Computed values

## In$_{2}$AlNP$_{2}$ (P3m1), (11-20)-oriented surface, thickness t = 7.7 Å
LDA results
electron affinity: 4.67 eV

## O3-type NaCrS2 (R-3m), (11-20) surface, 5.3 Å film
r²SCAN results
maximum site-projected spin moment: 3.137 Bohr magnetons

## Mg$_{3}$CTe (Pm-3m), Se$_\text{Te}$ center, site fraction 1/8
PBEsol results
length of lattice vector a: 4.446 angstrom
average bond length at the dopant site (12 nearest neighbors): 3.109 angstrom
ΔV/V (per-atom volumes): -0.952 %

## wurtzite CdSe, neutral V$_\text{Cd}$ center, Cd-rich limit, 36-atom supercell
LAK results
remark: doubtful: it includes the strain energy of another functional's geometry
formation energy: 3.92 eV